Calculated properties

compound  space group  functional  mean distance from P to its 9 nearest neighbours [Å]  mean distance from As to its 9 nearest neighbours [Å]
Fe6Ni2AsP3  Pm  GGA-PBEsol  2.317  2.405